First-principles data

formula	space group	system	theory	wavenumber of the lowest-lying optical phonon at the Brillouin zone centre (negative if imaginary) [cm-1]
r-boron nitride	No. 160	uniaxial [11-20] strain of -2%	rev-vdW-DF2	735.6
PdPtAgZn	No. 139	-	DFT-HSE06	87.91
AsCl2Br	No. 1	-	HSE06+D3(BJ)	47.49
NiAs-type SnCu	P63/mmc	+4.5% shear strain between [0001] and [11-20]	optB88-vdW	85.14
HfTaPt10	No. 12	-	CHGNet 0.3.0 (machine-learned potential)	27.67
Si2GeSn	Cm	-0.5% uniaxial strain along [010]	DFT-r2SCAN	31.76
Pd7Hg	No. 225	-	GFN1-xTB (tight binding)	54.88
IrPt2Cu	No. 47	-	HISS	92.60